First-principles data

We ran rev-vdW-DF2 on atomic Co adsorbed on Co/Si-terminated CoSi(100) precovered with 13.7 Si per nm² (1.17 nm² cell) and found that its shortest bond from adsorbate Co to surface Si is 2.22 Å and its shortest bond from adsorbate Co to surface Co is 2.68 Å.

When Co(CH3CH(CH3)NCHCNCH(CH3)CH3) adsorbed on Si-terminated CoSi2(111) is calculated with rev-vdW-DF2, the shortest bond from adsorbate Co to surface Si is 2.30 Å, the shortest bond from adsorbate Co to surface Co is 2.52 Å, the shortest bond from adsorbate N to surface Si is 1.83 Å, the shortest bond from adsorbate C to surface Co is 1.90 Å, the shortest bond from adsorbate C to surface Si is 2.34 Å and the longest C-C bond length within the adsorbate is 1.53 Å.